rubidium barium aluminum fluoride RbBaAlF6 [P3m1] by r2SCAN → magnetic moment 0.00 μB/atom